Re7MnB16 (Pmma), (001) surface by PET-MAD -> MLIP molecular adsorption energy of CO (MLIP-relaxed structures) -2.67 eV
Co2FeSi (Fm-3m), (110) surface by PET-MAD -> MLIP molecular adsorption energy of CO (MLIP-relaxed structures) -2.35 eV